Simulation summary

* Sc2NbZn [P4/mmm], under biaxial strain of -3.6% in the (100) plane: PET-OMat-S (machine-learned potential) (remark: without LO-TO splitting) ω_max(Γ) 241 cm^-1
* ordered PbHg2S0.5Te2.5 [P3m1], lattice fixed to that of Cd2Hg4STe5: PET-OMAD-S (machine-learned potential) (remark: without LO-TO splitting) ω_max(Γ) 214 cm^-1